formula; symmetry; theory; V_zz(Sn) [×10²¹ V/m²]; quadrupole asymmetry parameter for tin
SnBi3O7; C222_1; r²SCAN; 3.65; 0.83